{"formula": "CsLi2(OH)3", "sg": "P2_1/m, no. 11", "xc": "DFT (r2SCAN)", "C46 [GPa]": 3.3}